Computed values

formula; symmetry; method; result
Fe₂Pd₈Ag; C2/m; r2SCAN; "electronic DOS in a window of about ±0.4 eV centered on the Fermi energy 0.652 states/eV per atom; electron spin polarization in an energy window around E_F -47.60 %; Voigt–Reuss–Hill shear modulus 55.59 GPa; VRH Young's modulus 150.2 GPa; maximum local spin moment 3.555 μB; ν_H 0.351"
La₅Rh₂Au; Fmmm; SOGGA; electronic DOS in a window of about ±0.4 eV centered on the Fermi energy 1.093 states/eV per atom